{"formula": "amorphous Si3N4 film surface with NH2 and NH site densities of 4.3 and 4.3 nm⁻², respectively", "case": "reaction N-H* + Ru(EtCp)2 → N-Ru(EtCp)* + EtCpH (Ru(EtCp)2 = bis(ethylcyclopentadienyl)ruthenium) at a full inhibitor layer of HCOOH (bound by HCOOH + NH2* → CHO2* + NH3; 4.3 per nm²), surface cell area 1.16 nm²", "xc": "r²SCAN+rVV10", "remark": "one patch of a glass that a learned potential made; the slab has a lower form", "reacting H–C bond distance at the saddle point [Å]": 2.61, "reacting Ru–N bond distance at the saddle point [Å]": 2.15, "reacting N–H bond distance at the saddle point [Å]": 1.48, "transition-state Ru···C separation, minimum of 5 reacting pairs [Å]": 2.22, "reacting Ru-C distance at the transition state, longest of 5 [Å]": 3.52}
{"formula": "amorphous Al2O3 with 7.2 OH/nm²", "case": "reaction O-H* + Ru(tmm)(CO)3 → O-Ru(CO)3(tmm·H)* (Ru(tmm)(CO)3 = tricarbonyl(trimethylenemethane)ruthenium) at a full inhibitor layer of (dimethylamino)trimethylsilane (bound by SiMe3(NMe2) + H* → SiC3H9* + C2H7N; 2.7 per nm²), less one molecule per cell,, surface cell area 1.11 nm²", "xc": "r²SCAN+rVV10", "remark": "one patch of a glass that a learned potential made; the slab has a lower form", "reacting H–C bond distance at the saddle point [Å]": 2.24, "reacting Ru–O bond distance at the saddle point [Å]": 2.82, "transition-state O···H separation, minimum of 3 reacting pairs [Å]": 0.96, "reacting O-H distance at the transition state, longest of 3 [Å]": 2.71, "reacting Ru–C bond distance at the saddle point [Å]": 3.21}
{"formula": "amorphous SiO2 with 4.1 OH per nm²", "case": "reaction O-H* + Mo(cht)(CO)3 → O-Mo(CO)3(cht·H)* (Mo(cht)(CO)3 = tricarbonyl(cycloheptatriene)molybdenum) at a full inhibitor layer of butylphosphonic acid (bound by BuPO3H2 + OH* → PC4H10O3* + H2O; 3.4 per nm²), less one molecule per cell,, 1.45 nm² cell", "xc": "r²SCAN+rVV10", "remark": "one patch of a glass that a learned potential made; the slab has a lower form", "reacting H–C bond distance at the saddle point [Å]": 1.33, "reacting Mo–O bond distance at the saddle point [Å]": 3.78, "reacting O–H bond distance at the saddle point [Å]": 1.38, "reacting Mo–C bond distance at the saddle point [Å]": 2.56}
{"formula": "clean (111) facet of Cu", "case": "reaction [C4H9O3P]H* + Hf(MeCp)2Me(OMe) → [C4H9O3P]Hf(MeCp)2(OMe)* + CH4 (Hf(MeCp)2Me(OMe) = methoxo(methyl)bis(methylcyclopentadienyl)hafnium) at a full inhibitor layer of butylphosphonic acid (bound by BuPO3H2 → PC4H10O3* + ½ H2; 5.4 per nm²), less one molecule per cell,, surface cell area 1.48 nm²", "xc": "r²SCAN+rVV10", "remark": "the reference layer relaxed to a lower form", "reacting H–C bond distance at the saddle point [Å]": 1.30, "reacting Hf–O bond distance at the saddle point [Å]": 3.57, "reacting O–H bond distance at the saddle point [Å]": 1.29, "reacting Hf–C bond distance at the saddle point [Å]": 2.45}
{"formula": "m-ZrO2(-111) hydroxylated with 4.5 bridging OH nm⁻²", "case": "reaction O-H* + Ru(EtCp)2 → O-Ru(EtCp)* + EtCpH (Ru(EtCp)2 = bis(ethylcyclopentadienyl)ruthenium) at a full inhibitor layer of (dimethylamino)trimethylsilane (bound by SiMe3(NMe2) + H* → SiC3H9* + C2H7N; 3.0 per nm²), less one molecule per cell,, surface cell area 1.33 nm²", "xc": "r²SCAN+rVV10", "reacting H–C bond distance at the saddle point [Å]": 1.32, "reacting Ru–O bond distance at the saddle point [Å]": 2.04, "reacting O–H bond distance at the saddle point [Å]": 1.32, "transition-state Ru···C separation, minimum of 5 reacting pairs [Å]": 2.17, "reacting Ru-C distance at the transition state, longest of 5 [Å]": 3.05}